DFT results

PBE gives a neutral C vacancy in HfMoCN in No. 156 (supercell of 36 atoms) a density of states within about 0.4 eV of the Fermi energy of 0.401 states/eV per atom. PET-OMat-S+D3(BJ) (machine-learned potential) predicts that TaReS4 in Pm has an incompressibility of 65 GPa. MACE-MPA-0 (machine-learned potential) gives ordered AlAs0.5Sb0.5 in No. 156 an elastic constant C44 of 25.84 GPa. PBE+rVV10L predicts that a neutral W vacancy (next to 3 S and 3 Se) in W2S3Se in P3m1 (24-atom cell) (remark: doubtful: the moment doesn't fit the electron count, so bands are partly filled on this k-mesh) has a net spin magnetization integrated over the cell of 1.125 Bohr magnetons and a highest spin magnetic moment among all atomic sites of 0.167 Bohr magnetons. r²SCAN+rVV10 predicts that the (001) facet of B1 vanadium carbide (t_film = 22.6 Å) has an E_vac − EF of 4.33 eV. When VC (Fm-3m) is measured, the work function is 3.85 eV (298 K). r2SCAN predicts that an In atom occupying a Ta lattice site in a sheet of tantalum disulfide (TaS2) (with 25% indium) has a density of states within about 0.4 eV of the Fermi energy of 0.364 states/eV per atom. PBEsol gives the (010) facet of ordered Ga0.5Al0.5BN2 in No. 8 (t_film = 7.1 Å) a specific surface energy of 1.39 J m⁻². PBE+D3(BJ) predicts that Cd6SeSTe4 in No. 143 has a formation energy from the elements of -0.52 eV per atom. PET-OMat-S (machine-learned potential) gives the (11-20) facet of CdSiCTe in No. 156 (t_film = 7.7 Å) a specific surface energy of 0.33 J m⁻². PBE predicts that RhCu in No. 187 has a magnetic moment of 0.20 μB per atom. PBE predicts that the (001) facet of ZrTi2N3 in No. 71 (t_film = 9.3 Å) has a density of states within about 0.2 eV of the Fermi energy of 0.370 states/eV per atom. HSE06@PBE predicts that the (001) surface of rock-salt CsCl in Fm-3m (13.8 Å film) has a theoretical min. direct gap of 5.961 eV. When bulk CsCl (Pm-3m) is measured, the band gap is 8.2 eV.